crystal; symmetry; theory; result
Ba3Ge2Bi2; Immm; r²SCAN+rVV10; "magnitude of C_Q(Bi) 547 MHz; highest-frequency Bi NQR line 88.6 MHz"
VMo2Si6; C222; DFT (r2SCAN); ρλ along the worst axis 63.4 ×10⁻¹⁶ Ω m²